Computed values

InMe3 adsorbed on Ge(100)-(2×1), with one Cl on each dimer atom, coverage 0.78 × 10¹⁴ cm⁻², molecular state by HSE06-D3//r2SCAN+rVV10 (remark: not checked against measurements; at best metastable, as a reacted form is lower in r2SCAN+rVV10) => adsorption energy, defined as E(adsorbate/surface) − E(surface) − E(free adsorbate) -0.47 eV
the reaction Ru(EtCp)(dmpd)* → Ru(cyclo[C(CHCH3)CHCHCHCH])(dmpd)* + H* on Ru(0001) precovered with 0.6 (EtCp) per nm², 1.59 nm² cell, dmpd: 2,4-dimethylpentadienyl by r2SCAN+rVV10//rev-vdW-DF2 (remark: the same calculation in rev-vdW-DF2 missed its lab check on clean surfaces' barriers) => activation barrier relative to the adsorbed reactant 0.32 eV, ETS(covered) − ETS(clean), both relative to the gas phase 0.35 eV
amorphous Ta2O5 surface bearing 4.7 OH groups per nm², reaction O-H* + Ru(tmm)(CO)3 → O-Ru(CO)3(tmm·H)* (Ru(tmm)(CO)3 = tricarbonyl(trimethylenemethane)ruthenium) at a full inhibitor layer of butanethiol (bound by BuSH + OH* → C4H9S* + H2O; 3.1 per nm²), cell footprint 1.27 nm², gas pressure set to 10 Pa by transition-state theory on HSE06-D3(BJ)//r2SCAN+rVV10 (remark: not checked against measurements; one patch of a glass that a learned potential made; the product can fall back, so it assumes a further step that takes 1 s; the slab has a lower form; with estimated vibrations) => log10 of the net rate per site in s⁻¹ at 150 °C, ignoring competing reactions -12.8, log10 of the net rate per site in s⁻¹ at 250 °C, ignoring competing reactions -10.7, log10 of the net rate per site in s⁻¹ at 350 °C, ignoring competing reactions -10.7
Al(CH3)2BrCl(a) → Al(CH3)2Br(a) + Cl(a) on Al3Sc(111)-Al/Sc by RPBE//rev-vdW-DF2 (remark: this method puts whole depositions too far uphill) => reaction energy relative to isolated adsorbed species, without coadsorbate interactions -0.21 eV
amorphous HfO2 surface bearing 6.7 OH groups per nm², HfCl4 adsorbed on a full inhibitor layer of trimethoxy(phenyl)silane (bound by SiPh(OMe)3 + H* → SiC8H11O2* + CH4O; 2.5 per nm²), less one molecule per cell,, 1.19 nm² supercell by optB88-vdW//r2SCAN+rVV10 (remark: not checked against measurements; includes a rearrangement of the surface; one patch of a glass that a learned potential made; the reference layer relaxed to a lower form) => molecular ΔE_ads (negative for binding) -2.47 eV
gas-phase dissociation TiMeCl2⁺ → TiCl2 + CH3⁺ by ωB97M-V//ωB97X-D3(BJ) (remark: not checked against measurements) => fragmentation energy at 0 K 3.80 eV
Si27C18O45H54 model of porous organosilicate glass (SiCOH) with two methyls for every three silicon atoms, reaction Si-O + H2O → Si-OH + H-O of one molecule with one Si-O bond, single site picked for low TS energy, d(Si–O) = 1.61 Å, attacked Si coordination 4 O, leaving O coordination 2 Si, ∠Si–O–Si = 133°, results for the product by r2SCAN+rVV10 (remark: the glass is a bond-switching model) => Si(attacked)–O(leaving) distance 3.28 Å, distance between the attacked Si and the O of the molecule 1.61 Å, separation between the incoming molecule's O and the transferred H 2.97 Å, distance between the leaving O and the transferred H 0.97 Å
symmetric Σ5 [001] tilt grain boundary on the (310) plane of CsCl-type NiAl containing Sn in place of Ni, GB solute coverage = 1.29 atoms nm⁻² by RPBE (remark: not checked against measurements) => energy of segregation from the same kind of site in bulk NiAl to the most stable site (negative if bound) -1.67 eV
Si3N4 on Si(111), Si atom (bonded to 4 Si at 2.34 to 2.37 Å; 7.0 Å into the Si from the interface) in a stack by PBEsol ΔSCF on HSE06 geometries (remark: atoms' shifts narrowly missed their lab check; one small model of the interface; the frozen core made Si's shifts 12% too large in test molecules) => Si 2p binding energy shift relative to the average inside the Si layer -0.01 eV, initial-state Si 2p core-level shift with respect to the average line position in the Si interior -0.01 eV, final-state term of ΔEB(Si 2p) relative to the mean line in the Si interior 0.00 eV
the gas-phase oxidative addition CoCp(CO) + HI → CoHCpI(CO) by ωB97X-D3(BJ) => I–H distance in the product (broken bond) 2.77 Å, Mayer bond order of the broken I-H bond in the product 0.03, interatomic distance R(Co-I) of the newly created bond in the product 2.49 Å, Mayer bond order (MBO) of the newly formed Co–I bond in the product 0.95, interatomic distance R(Co-H) of the newly created bond in the product 1.44 Å, Mayer bond order (MBO) of the newly formed Co–H bond in the product 0.81
α-alumina (space group R-3c), substitutional zirconium on the aluminum site, charge -1, spin 1, about C3 symmetry, nucleus: Al with 6 O at 1.82 to 2.01 Å, 3.45 Å from the atom with the most spin, mean of 3 alike by HSE => aluminum-27 nuclear quadrupole coupling eQV_zz/h -8.11 MHz, asymmetry parameter of the electric-field-gradient (EFG) tensor 0.21, net spin within the atom's Voronoi cell 0.004 electrons, atomic s spin population ρs (PAW sphere) 0.002 electrons, PAW-sphere p spin population of the atom 0.001 electrons, integrated d spin density inside the atomic PAW sphere 0.001 electrons
wurtzite ZnO with Mg on 50% of the cation sites, (0001) film at 0% biaxial strain, one quasi-random Zn24Mg24O48 cell by LDA (remark: not checked against measurements) => kt^2 15.5 %
interstitial H near the interface of Si3N4 on the polar faces of GaN, 1.8 Å into the amorphous Si3N4 from interface 2, the N face, (000-1), of GaN against Si3N4, bonded to 1 N at charge +1, bonded to 1 Si at charge -1 by TASK (remark: one site in one model; a metastable level in HSE06; the H stays a proton, with its electrons on the stack's own atoms; its depth differs with its charge; the same calculation in HSE06 missed its lab check) => trap energy ET − EV for the 0/-1 transition, with respect to the GaN valence band 2.42 eV
bare Pnma-NiSi(010) (shortest cell edge along b), C atom (in CO; bonded to O, and to Ni of the surface) of reacted Ni(CO)4 (split into C3NiO3 (on Ni and Si) and CO (on Ni)), adsorbed at an areal density of 0.89/nm² by r2SCAN+rVV10 (remark: the thin slab distorts; the surface is metastable, as it has a lower form; other products may be lower) => bond distance R(C–O) 1.14 Å, interatomic distance of the C-Ni bond (adsorbate to substrate) 1.79 Å, height relative to the topmost heavy atom of the surface before adsorption 2.0 Å
dissociation of adsorbed WCl4 into adsorbed WCl3 and Cl on W(110) by rev-vdW-DF2 (remark: this method missed its lab check; further bonds break past the saddle) => activation barrier relative to the adsorbed reactant 0.02 eV
gallium nitride (GaN), titanium at an interstitial site, charge +1, spin 3/2, about C3v symmetry, nucleus: N with 4 Ga at 1.92 to 2.05 Å and 1 Ti at 2.18 Å, 2.18 Å from the atom with the most spin, mean of 3 alike by r2SCAN on HSE06 geometries (remark: the ground state is unsure) => CQ(¹⁴N) 0.24 MHz, net spin within the atom's Voronoi cell 0.132 electrons
gas-phase reaction MoO2Cl2(NHMe2) → MoO2Cl2 + HNMe2 by ωB97M-V//PBE0-D3(BJ) (remark: this method missed its lab check) => enthalpy of bond dissociation at 298 K 90.5 kJ/mol, Gibbs free energy of reaction at 298 K and 1 bar 39 kJ/mol, Gibbs free energy of reaction at 500 K and 1 bar 3 kJ/mol, Gibbs free energy of reaction at 700 K and 1 bar -32 kJ/mol
a-In–Ga–Zn–O with cation ratio In:Ga:Zn = 3:1:1, O atom (bonded to 3 In and 1 Ga; 3.30 Å from the defect) at an O vacancy (charge +2; the missing O was bonded to 2 In and 2 Zn; nearest metals In at 2.2 Å, In at 2.3 Å, Zn at 2.4 Å, Zn at 2.8 Å and Zn at 3.0 Å) by HSE06 on r2SCAN geometries (remark: such values missed their lab check; a learned potential made the glass; the sign means little, as η is near 1) => C_Q(¹⁷O) -1.66 MHz
Al(111)/wz-AlN(0001)/Al(111) heterostructure under short-circuit conditions, film thickness 10 cation planes, face-centered cubic aluminum strained in-plane to match the film, atomically sharp interfaces, single-domain state by RPBE on r2SCAN+rVV10 geometries (remark: the same calculation in r2SCAN+rVV10 missed its lab check; an electrode reconstructed; includes any change in the interface's bonding) => change in electron Schottky barrier height on polarization reversal (P away from minus toward the electrode) -0.07 eV
intermediate in the gas-phase ligand-exchange reaction AlF3 + AlH(CH3)2 → AlHF2 + Al(CH3)2F, singlet state, old and new bonds both present by PW6B95-D3(BJ)//ωB97X-D3(BJ) (remark: not checked against measurements) => ΔH_298 with respect to the isolated reactants -178.8 kJ/mol
iodine transfer from adsorbed SiIOH to the Si-terminated (10-11) surface of hexagonal MoSi2 to form adsorbed SiOH by optB88-vdW//rev-vdW-DF2 (remark: not checked against measurements; the surface itself rearranges) => reaction energy relative to isolated adsorbed species, without coadsorbate interactions -0.47 eV
a-Si2N2O with coverages of 1.7 nm⁻² for NH2, 3.4 nm⁻² for OH and 3.4 nm⁻² for NH, etch step (*NH)2(*O)SiF + HCl(g) → (*NH)(*O)SiClF + *NH2 (HCl breaking the Si-N back bond), on the Si atom starting with Si–F (1.59 Å), Si–O (1.64 Å) and Si–N (1.69, 1.71 Å) bonds, rupture of the 1.71 Å bond, 1.18 nm² per cell by HSE06-D3(BJ)//r2SCAN+rVV10 (remark: one patch of a glass that a learned potential made; one site of one small amorphous model; the saddle covers only a later part of the step; the surface is metastable, as it has a lower form) => calculated thin-slab energy gap at the reaction saddle point, taking surface states into account 5.25 eV
the reaction Ir(CF3C(O)CC(CF3)O)* → Ir* + CF3C(O)CC(CF3)O* on Ir(111) by harmonic transition-state theory on optB88-vdW//rev-vdW-DF2 (remark: the same calculation in rev-vdW-DF2 missed its lab check on barriers) => log10 of the forward rate constant in s⁻¹ at 200 °C 3.2, log10 of the forward rate constant in s⁻¹ at 300 °C 5.0, log10 of the forward rate constant in s⁻¹ at 400 °C 6.3, log10 of the backward rate constant in site⁻¹ s⁻¹ at 300 °C and unit coverages 7.5
the reaction RuCl* → Ru* + Cl* on Al-terminated RuAl(100) precovered with 5.6 CH3 per nm², 1.07 nm² cell by harmonic transition-state theory on r2SCAN+rVV10//rev-vdW-DF2 (remark: the same calculation in rev-vdW-DF2 missed its lab check on clean surfaces' barriers) => log10 of the forward rate constant in s⁻¹ at 200 °C 11.8, log10 of the forward rate constant in s⁻¹ at 300 °C 11.9, log10 of the forward rate constant in s⁻¹ at 400 °C 12.0, log10 of the backward rate constant in site⁻¹ s⁻¹ at 300 °C and unit coverages 10.1
a Ge dangling bond (backed by three Ge) near the interface of GeO2 on Ge(001), 1.5 Å into the Ge from interface 2, total charge 0, reaction: Ge• + HF → Ge-F + H by LC-ωPBE + transition-state theory with a kT/h prefactor (remark: one path at one site in one model; the released atom ends up bonded, not free; more than one step, with one saddle converged; not checked against measurements) => log10(k_rev/s⁻¹) with zero-point energy correction at 125 °C 3.5, log10(k_rev/s⁻¹) with zero-point energy correction at 400 °C 7.6
amorphous In-Ga-Zn oxide (In:Ga:Zn = 2:1:2), H atom (neighbours Ga at 1.69 Å (which has 4 O), In at 1.94 Å (6 O); nearest O at 2.27 and 2.54 Å) at interstitial H (charge -1; as H on metal; nearest metals Ga at 1.7 Å, In at 1.9 Å, In at 3.0 Å, Ga at 3.0 Å and In at 3.2 Å) by r²SCAN (remark: such values missed their lab check, which had only other elements; a learned potential made the glass; usually not the lowest form at this charge) => ²H quadrupole coupling constant C_Q 0.050 MHz, EFG tensor asymmetry 0.59
the reaction Ni(Me-amd)2(g) + 2 AlH(CH3)2(g) → Ni(s) + 2 Al(Me-amd)(CH3)2(g) + H2(g), Me-amd: N,N'-dimethylacetamidinate by optB88-vdW//rev-vdW-DF2 (remark: this method missed its lab check, putting depositions too far uphill) => electronic energy change of the reaction, ΔE -4.84 eV, free energy of reaction, ΔGr, at 200 °C and a partial pressure of 1 bar for each gas -4.54 eV, free energy of reaction, ΔGr, at 300 °C and a partial pressure of 1 bar for each gas -4.49 eV, free energy of reaction, ΔGr, at 400 °C and a partial pressure of 1 bar for each gas -4.45 eV
palladium indium phosphide (Pd5InP) (space group P4/mmm), r2SCAN-optimized geometry by r2SCAN with spin–orbit coupling + Boltzmann transport with a constant mean free path (remark: not checked against measurements) => transverse Lorentz-force magnetoresistance Δρ/ρ (mean over three axes, B × MFP = 100 T nm) 1.0 %, transverse Lorentz-force magnetoresistance Δρ/ρ (mean over three axes, B × MFP = 1000 T nm) 39 %, orbital contribution to the longitudinal magnetoresistance at Bλ = 100 T nm, averaged over x, y and z 0.24 %, orbital contribution to the longitudinal magnetoresistance at Bλ = 1000 T nm, averaged over x, y and z 9.6 %
gas-phase dissociative electron attachment e⁻ + HfCp2(OMe)2 → HfCp2(OMe) + OCH3⁻ by ωB97M-V//ωB97X-D3(BJ) (remark: not checked against measurements) => Eth (thermochemical, 0 K) 2.85 eV
an isolated pair of neutral Mo and Bi atoms, lowest electronic state found, spin-unrestricted by scalar-relativistic r2SCAN => spin-squared expectation value ⟨S²⟩ at 0.4 Å 0.76, spin-squared expectation value ⟨S²⟩ at 0.45 Å 3.76, spin-squared expectation value ⟨S²⟩ at 0.5 Å 1.73, spin-squared expectation value ⟨S²⟩ at 0.6 Å 0.75, spin-squared expectation value ⟨S²⟩ at 0.7 Å 0.75, spin-squared expectation value ⟨S²⟩ at 0.8 Å 0.75
pre-reaction complex of the gas-phase ligand exchange AlH(CH3)2 + AlI3 → AlH(CH3)I + Al(CH3)I2, S = 0 by PW6B95-D3(BJ)//ωB97X-D3(BJ) (remark: not checked against measurements) => ΔH_298 with respect to the isolated reactants -143.6 kJ/mol
intermediate of the gas-phase ligand exchange Ti(N(CH3)2)4 + SiH2Cl2 → Ti(N(CH3)2)3Cl + SiH2ClN(CH3)2, on the singlet surface but off the reaction path, with the old bonds as well as the new by ωB97X-D3(BJ) => Si–N distance (bond formed in the reaction) 1.97 Å, bond order (Mayer) of the Si–N bond formed on going from reactants to products 0.61